DFT results

1. (101) Li4Cu6Mg2As4S13 surface (space group I-42m, #121): r2SCAN meta-GGA (remark: may be polar) surface energy per unit area 0.49 J/m^2